- half-Heusler NiMgSb: r2SCAN ρ 6.19 g/cm³, E_coh per atom 3.41 eV/atom, DOS at E_F 0.48 per eV per atom
- YThNi4 (space group P4/nmm): r2SCAN ρ 9.04 g/cm³, energy relative to competing phases 24 meV per atom, E_coh per atom 5.14 eV/atom, DOS at E_F 0.44 per eV per atom
- MoWO6 (space group No. 62): r2SCAN ρ 5.40 g/cm³, energy relative to competing phases 92 meV per atom, E_coh per atom 5.93 eV/atom
- Al8Cu4Zr (space group No. 139): r2SCAN ρ 4.82 g/cm³, E_coh per atom 4.02 eV/atom, DOS at E_F 0.287 per eV per atom
- MgBa2C6O6N6 (space group No. 148): r2SCAN ρ 3.83 g/cm³, energy relative to competing phases 2 meV per atom, E_coh per atom 5.95 eV/atom
- Li5ReO6 (space group C2/m): r2SCAN+rVV10 ρ 5.21 g/cm³, energy relative to competing phases -125 meV per atom, E_coh per atom 4.94 eV/atom
- CeS (space group No. 225): r2SCAN ρ 5.84 g/cm³, energy relative to competing phases -206 meV per atom, E_coh per atom 5.81 eV/atom, DOS at E_F 0.85 per eV per atom; vs measured: density = 5.85 g/cm³ (x-ray), cohesive energy = 288.83 kcal/mol
- cubic CaF2: r2SCAN ρ 3.22 g/cm³, E_coh per atom 5.53 eV/atom; vs measured: density = 3.18 g/cm³ (natural), cohesive energy = 1548 kJ/mol, or 5.348 eV per atom (298 K, enthalpy of atomization at 25 C)